DFT results

With SevenNet-l3i5 (machine-learned potential), we obtain for V3S2 in I4/mmm (remark: doubtful: it includes the strain energy of another functional's geometry) a formation energy of -0.7 eV per atom.
Calculations on Rb2PdH6 in Fm-3m with PBEsol yield a lowest optical phonon at the zone centre (negative if imaginary) of 75.41 cm⁻¹, a mean electronic relative permittivity of 2.852, a long-wavelength refractive index (mean over directions) of 1.689 and a birefringence (extraordinary less ordinary index) of 0.000.